## Sb-doped ZnO (P63mc, 2.78% of Zn sites substituted, 1.2×10²¹ cm⁻³), regular array of uncharged dopant atoms, r2SCAN-optimized cell of the undoped host, site point group 3m, spin-orbit effects omitted
LAK on r2SCAN geometries results
remark: the same calculation in HSE06 missed its lab check; another form is close in energy, and other methods may prefer it
calculated band gap change of the undoped host at the same electron concentration in a jellium background: -0.009 eV
blue shift of the absorption edge of the undoped host at the same electron concentration in jellium: 1.313 eV
conductivity effective mass of the undoped host with an equal electron concentration in jellium: 0.469 m0
unscreened plasma energy Ep of the undoped host with an equal conduction-electron density on a uniform positive background: 1.86 eV

## amorphous 3:1:2 indium-gallium-zinc oxide, O atom (bonded to 2 In and 1 Zn; 3.82 Å from the defect) at interstitial H (charge -1; as a hydroxyl; nearest metals Zn at 2.3 Å, Zn at 2.5 Å, In at 2.8 Å, In at 2.8 Å and Zn at 2.9 Å)
DFT-r2SCAN results
remark: not checked against measurements; a learned potential made the glass; it may ionize in a larger cell; metals trap two of the electrons, and in HSE06 such forms are almost never as stable as charge +1; without the cell's charged background, about 0.2 eV higher per unit of positive charge; with the core hole its sign may differ
initial-state O 1s core-level binding energy shift relative to the O average in the defect-free film: -0.14 eV
ΔEB(O 1s, initial state) with respect to the same site in the defect-free cell: 0.18 eV

## removal of one chlorine atom from an isolated (SiCl3)2O molecule to leave SiCl3OSiCl2, parent molecule: hexachlorodisiloxane
ωB97M-V//ωB97X-D3(BJ) results
remark: not checked against measurements
D_0: 4.89 eV

## the gas-phase dissociation Ir(CO)(CNMe)⁺ → Ir(CNMe) + CO⁺, CNMe: methyl isocyanide
ωB97M-V//ωB97X-D3(BJ) results
remark: not checked against measurements; a ground state's spin is unsure; the ion may have a lower form
ΔE_diss(0 K): 8.94 eV

## vanadium-doped 2H-MoS2 (P63/mmc) at a doping concentration of 2.3×10²¹ cm⁻³ (12.5% of Mo sites), layered bulk, neutral dopants in a periodic supercell, undoped r2SCAN+rVV10 lattice parameters, without SOC
TASK on r2SCAN+rVV10 geometries results
remark: not checked against measurements
average energy above the valence band maximum of the V d level in the conduction band: 1.74 eV
offset from the valence band maximum to the low-energy edge of the vanadium d resonance in the conduction band: 1.04 eV
E_top − E_VBM for the V d level in the conduction band: 2.39 eV
degree of filling of the V d-derived band lying in the conduction band: 0.0 %
weight on the V site of the V d level in the CB: 40 %

## 2H-AlN, H-B pair (H_i–B_Al), charge -1, Cs symmetry, local vibrational mode: the highest of 5, mainly a stretch of B-H
DFT-r2SCAN results
harmonic frequency ω: 2423 1/cm
harmonic vibrational frequency of the deuterated defect (H → D): 1762 1/cm
harmonic LVM frequency for ¹⁰B instead of ¹¹B at the defect B site: 2429 1/cm

## gas-phase reaction AsMe2(NEt2) → AsMe2 + NEt2
a collision-limit estimate on PBE0-D3(BJ) results
remark: not checked against measurements
log10 of the upper limit to the high-pressure-limit rate constant (s⁻¹) at 200 °C: -4.5
log10 of the upper limit to the high-pressure-limit rate constant (s⁻¹) at 300 °C: -0.3
log10 of the upper limit to the high-pressure-limit rate constant (s⁻¹) at 400 °C: 2.7

## zinc-blende ZnSe [F-43m], Ge on Zn's site
DFT-HSE06 results
remark: a charge may not be stable; the host's gap may be too narrow
(+2/+1) thermodynamic transition level above the valence band edge: 1.10 eV
(+2/+1) thermodynamic transition level below the conduction band edge: 1.32 eV
(+1/0) thermodynamic transition level above the valence band edge: 1.31 eV
(+1/0) thermodynamic transition level below the conduction band edge: 1.11 eV

## product complex for the gas-phase silylation reaction NbI5 + Si2H6 → Nb(SiH3)I4 + SiH3I, S = 0
PW6B95-D3(BJ)//ωB97X-D3(BJ) results
remark: not checked against measurements
H(298 K) − ΣH(free reactants, 298 K): -16.0 kJ/mol

## monoclinic InGaZnO4 [P2/m], Ga-on-Zn antisite defect, row-ordered Ga/Zn, charge state +1
DFT-r2SCAN results
Bader partial charge q on one indium atom lying 3.5 Å from the defect center: 1.94 e

## gas-phase electron-impact dissociative ionization e + ZrFCl2 → ZrCl2⁺ + F + 2e
PBE0-D3(BJ)//ωB97X-D3(BJ) results
remark: not checked against measurements
reaction threshold energy from thermochemistry at 0 K: 13.90 eV

## gaseous Si(NMe2)(OH), name: (dimethylamido)(hydroxo)silicon
ωB97M-V//ωB97X-D3(BJ) results
energy change of the cation on relaxation from the neutral geometry: -0.48 eV

## Ir(111)-(2×2)-O (θ = 1/4, fcc sites), C atom (in C2H5; bonded to 3 H and C) of reacted AlEt3 (split into C4H10Al (on Ir and O) and C2H5 (on O)), adsorption density 0.98 nm⁻²
r2SCAN ΔSCF on r2SCAN+rVV10 geometries results
remark: not checked against measurements; other products may be lower
core-level C 1s binding-energy shift (relative to C bonded to 3 H and C in gaseous AlEt3, after adding the adsorbate-free surface's work function): -0.58 eV
initial-state part of the C 1s shift (relative to C bonded to 3 H and C in gaseous AlEt3, after adding the adsorbate-free surface's work function): 1.58 eV
final-state (screening) part of the C 1s shift (relative to C bonded to 3 H and C in gaseous AlEt3, after adding the adsorbate-free surface's work function): -2.16 eV

## a-Si3N4 with 4.3 NH2/nm² and 4.3 NH/nm², C atom (in C2F3O2; bonded to 3 F and C) of reacted CF3COOH (split into C2F3O2 (on Si) and H (on N)), adsorption density 0.86 nm⁻²
r2SCAN ΔSCF on r2SCAN+rVV10 geometries results
remark: not checked against measurements; one small patch, and a learned potential made the glass; the surface is metastable, as it has a lower form; other products may be lower
C 1s chemical shift in the initial-state approximation, referenced to carbon bonded to 3 F and one C in the free CF3COOH molecule: -0.86 eV

## amorphous 1:3:2 indium-gallium-zinc oxide, Ga atom (bonded to 5 O; 3.33 Å from the defect) at interstitial H (charge -1; as H on metal; nearest metals Ga at 1.6 Å, Zn at 1.8 Å, Ga at 3.0 Å, Ga at 3.3 Å and Zn at 3.4 Å)
HSE06 on r2SCAN geometries results
remark: such values missed their lab check; a learned potential made the glass; usually not the lowest form at this charge
gallium-71 quadrupolar coupling C_Q: -13.6 MHz

## cubic ScRh3C [Pm-3m], structure optimized with r2SCAN
r2SCAN + SOC results
remark: its Fermi surface is small, so slight doping could change this greatly
ballistic-limit conductance per cross-sectional area, current crossing the (001) plane: 0.0362 ×10¹⁵ S/m²
ballistic-limit conductance per cross-sectional area, current crossing the (110) plane: 0.0325 ×10¹⁵ S/m²
ballistic-limit conductance per cross-sectional area, current crossing the (111) plane: 0.0326 ×10¹⁵ S/m²

## wurtzite GaN with Dy on 16.7% of the cation sites, stress-free, one quasi-random Ga40Dy8N48 cell
DFT-r2SCAN results
remark: not checked against measurements
√(C33^D/ρ): 6.69 km/s

## near-interfacial V_O in model 2 of an amorphous SiO2/InGaZnO4 bilayer, both layers amorphous, 0.5 Å into the amorphous InGaZnO4 from interface 2, total charge 0, reaction: among the atoms of the O vacancy + H2, a step that breaks In-Si, Zn-O and H-H and forms In-O, In-O, In-O, In-H, Zn-O, Zn-O and Si-H
RPBE results
remark: one path at one site in one model; not checked against measurements
IS energy referenced to the separated reactants, neutral site and gas-phase H2: 0.71 eV
energy of the final state with respect to the neutral site plus free H2: -0.18 eV

## gas-phase reaction Ga(NMe2)(OH)2 → Ga(OH)2 + NMe2
ωB97M-V//PBE0-D3(BJ) results
remark: not checked against measurements
BDE_298: 300.4 kJ/mol
ΔG_rxn at 298 K and 1 bar: 248 kJ/mol
ΔG_rxn at 500 K and 1 bar: 211 kJ/mol
ΔG_rxn at 700 K and 1 bar: 176 kJ/mol

## gas-phase dissociative electron attachment e⁻ + OtBu → tBu + O⁻, parent molecule: tert-butoxyl radical
PBE0-D3(BJ)//ωB97X-D3(BJ) results
remark: not checked against measurements
reaction threshold energy from thermochemistry at 0 K: 2.49 eV

## the gas-phase dissociation Ir(SiH3)(CO)4 → Ir(SiH3)(CO)3 + CO
r2SCAN-D4//ωB97X-D3(BJ) results
remark: not checked against measurements
D_0: 1.41 eV

## amorphous In-Ga-Zn oxide (In:Ga:Zn = 4:1:1), O atom (bonded to 3 In and 1 Ga at 2.05 to 2.29 Å), defect-free, quenched sample 1
r2SCAN with semicore states results
remark: such values missed their lab check; a learned potential made the glass
¹⁷O quadrupolar coupling constant C_Q: -1.76 MHz

## reaction HF + Si(OH)3(CH2Cl) → CH3Cl + SiF(OH)3 in aqueous solution, non-ionized species at 1 mol·L⁻¹ in pure water, solvent not modeled explicitly
ωB97M-V/SMD//B3LYP-D4 results
remark: checked against only a few measurements; the continuum hydrates HF too weakly
Gibbs free energy change for the reaction at 25 °C: -146.3 kJ/mol
Eel(products) − Eel(reactants): -140.7 kJ/mol

## bare W(110), methoxo(methyl)bis(methylcyclopentadienyl)hafnium adsorbed on a full inhibitor layer of acetylacetone (enol) (bound by Hacac → C5H7O2* + ½ H2; 2.7 per nm²), 1.48 nm² cell, gas at 10 Pa
transition-state theory on rev-vdW-DF2//r2SCAN+rVV10 results
remark: not checked against measurements; with estimated vibrations
log10 of the equilibrium fractional coverage of the molecular (non-dissociated) precursor state at 250 °C, ignoring its reactions: -9.2